r²SCAN+rVV10//rev-vdW-DF2 predicts that MoO<sub>2</sub>Br<sub>2</sub>* → MoO<sub>2</sub>Br* + Br* on Mo(110) precovered with 3.6 C<sub>2</sub>H<sub>5</sub>/nm² (surface cell area 1.12 nm²) (remark: the same calculation in rev-vdW-DF2 missed its lab check on clean surfaces' barriers; the barrier may be too high, as the path starts above the reactants' lowest state; the saddle has no imaginary mode on a rigid slab; the layer rearranges into a higher form than its reference, and a lower one may exist) has an E<sub>TS</sub> relative to the gas-phase reactant of -4.25 eV and a ΔΔE_TS (covered − clean, each vs. gas phase) of 1.50 eV.
RPBE//rev-vdW-DF2 gives the reaction Cu(acac)2* → Cu(CH3C(O)CHC(CH2)O)(acac)* + H* on Al-terminated θ-CuAl2(001) precovered with 15.9 Al per nm² (1.83 nm² cell, acac: acetylacetonate) an E<sub>TS</sub> relative to the gas-phase reactant of -1.05 eV.
RPBE//rev-vdW-DF2 predicts that SiI<sub>3</sub>CH<sub>2</sub>CHCH<sub>2</sub>(ads) → CH<sub>2</sub>CHCH<sub>2</sub>(ads) + SiI<sub>3</sub>(ads) on CoSi<sub>2</sub>(111) with Si termination has an E<sub>TS</sub> relative to the gas-phase reactant of 1.78 eV.
rev-vdW-DF2 gives the reaction Ni(Me-amd)2* → Ni(Me-amd)* + Me-amd* on Ni-terminated δ-Ni2Si(100) (axes b < a < c) precovered with 6.4 CH3 per nm² (1.57 nm² cell, Me-amd: N,N'-dimethylacetamidinate) (remark: this method missed its lab check on clean surfaces' barriers; the barrier may be too high, as the path starts above the reactants' lowest state; the saddle has no imaginary mode on a rigid slab; the surface itself rearranges; the layer rearranges into a higher form than its reference, and a lower one may exist; DFT didn't follow the whole path; the saddle is mainly another motion than the bond's breaking) an E<sub>TS</sub> relative to the gas-phase reactant of -0.97 eV.
RPBE//rev-vdW-DF2 predicts that the reaction Ni(PF3)4* → Ni(PF3)3* + PF3* on Al/Ni-terminated NiAl(110) precovered with 4.9 Al(CH3) per nm² (surface cell area 1.64 nm²) (remark: any barrier to entering the layer is left out; only an estimate, as no saddle converged) has an E<sub>TS</sub> relative to the gas-phase reactant of 2.24 eV.
RPBE//rev-vdW-DF2 predicts that SiF<sub>3</sub>CH<sub>3</sub>(a) → CH<sub>3</sub>(a) + SiF<sub>3</sub>(a) at the Si-terminated MoSi<sub>2</sub>(112) surface, tetragonal polymorph has an E<sub>TS</sub> relative to the gas-phase reactant of 1.92 eV.
RPBE//rev-vdW-DF2 predicts that the reaction Ru(EtCp)2* → Ru(EtCp)* + (EtCp)* on Ru(0001) precovered with 3.8 NH per nm² (surface cell area 1.59 nm²) (remark: a lower path, on which other bonds change too, may exist; the path may rise further; only an estimate, as no saddle converged) has an E<sub>TS</sub> relative to the gas-phase reactant of 3.38 eV.
rev-vdW-DF2 predicts that the reaction Ir(EtCp)(cod)* → Ir(EtCp)* + cod* on Ir(111) precovered with 5.0 O per nm² (1.61 nm² cell, cod: 1,5-cyclooctadiene) (remark: this method missed its lab check on clean surfaces' barriers; the barrier may be too high, as the path starts above the reactants' lowest state; any barrier to entering the layer is left out; DFT didn't follow the whole path) has an E<sub>TS</sub> relative to the gas-phase reactant of 0.29 eV.
RPBE//rev-vdW-DF2 gives H atom transfer from adsorbed SiH<sub>3</sub>CH<sub>3</sub> to the Si-terminated TaSi<sub>2</sub>(10-12) surface, leaving SiH<sub>2</sub>CH<sub>3</sub>* (remark: a reactant or product has no intact minimum) an E<sub>TS</sub> relative to the gas-phase reactant of 0.01 eV.
RPBE//rev-vdW-DF2 predicts that the reaction Ni(acac)2* → Ni(CH3C(O)CHC(CH2)O)(acac)* + H* on Ni/Si-terminated NiSi(111) precovered with 2.6 H per nm² (1.54 nm² cell, acac: acetylacetonate) has an E<sub>TS</sub> relative to the gas-phase reactant of 1.68 eV and a ΔΔE_TS (covered − clean, each vs. gas phase) of 0.95 eV.
RPBE//rev-vdW-DF2 predicts that the reaction Si3H8* → SiH3SiH2* + SiH3* on Si-terminated Mo5Si3(110) (remark: it probably has a faster way to split; only an estimate, as no saddle converged; a reactant or product has no intact minimum) has an E<sub>TS</sub> relative to the gas-phase reactant of 0.53 eV.
r²SCAN+rVV10//rev-vdW-DF2 predicts that the bond-breaking step that turns adsorbed AlClI<sub>2</sub> into adsorbed AlI<sub>2</sub> plus chlorine adatom on Al/Co-terminated CoAl(110) (remark: the same calculation in rev-vdW-DF2 missed its lab check; the slab's lower magnetic state isn't used) has an E<sub>TS</sub> relative to the gas-phase reactant of -2.75 eV.
r²SCAN+rVV10//rev-vdW-DF2 gives the reaction SiH3OC(CH3)(CHC(CH3)(O))* → SiH2OC(CH3)(CHC(CH3)(O))* + H* on Si-terminated MnP-type RhSi(011) (axes b < a < c) (remark: the same calculation in rev-vdW-DF2 missed its lab check; the saddle is mainly another motion than the bond's breaking) an E<sub>TS</sub> relative to the gas-phase reactant of -2.06 eV.
rev-vdW-DF2 gives breakdown of RhCl(PF3)2* into RhCl(PF3)* and PF3* on an Rh(111) surface carrying a preadsorbed H layer of 5.1 atoms per nm² (A = 1.57 nm²) (remark: this method missed its lab check on clean surfaces' barriers) an E<sub>TS</sub> relative to the gas-phase reactant of -2.98 eV and a ΔΔE_TS (covered − clean, each vs. gas phase) of 0.22 eV.
RPBE//rev-vdW-DF2 gives the reaction Ru(C6H6)(chd)* → Ru(cyclo[CCHCHCHCHCH])(chd)* + H* on Al-terminated RuAl(100) (chd: 1,3-cyclohexadiene) (remark: the barrier may be too low, as DFT didn't follow the whole path) an E<sub>TS</sub> relative to the gas-phase reactant of 1.39 eV.
RPBE//rev-vdW-DF2 predicts that the surface reaction SiBr<sub>3</sub>N(CH<sub>3</sub>)<sub>2</sub>* → N(CH<sub>3</sub>)<sub>2</sub>* + SiBr<sub>3</sub>* on the Si termination of TiSi(210) indexed with b < c < a has an E<sub>TS</sub> relative to the gas-phase reactant of 1.75 eV.
RPBE//rev-vdW-DF2 gives the reaction Al(CH3CH(CH2)CH3)2(CH3)* → Al(CH3CH(CH2)CH3)2* + CH3* on Al-terminated γ-TiAl(110) an E<sub>TS</sub> relative to the gas-phase reactant of 0.27 eV.
RPBE//rev-vdW-DF2 gives the reaction SiI3OCH(CH3)2* → CH3CH(CH3)O* + SiI3* on Si-terminated C54-TiSi2(111) (remark: only an estimate, as no saddle converged) an E<sub>TS</sub> relative to the gas-phase reactant of 1.54 eV.